DFT results

NbW2TiSi4 (Pmm2, No. 25), +2.4% uniaxial strain along [100] | PW91 | density of electronic states g(E) within roughly 0.2 eV on either side of the Fermi level: 0.515 states/eV per atom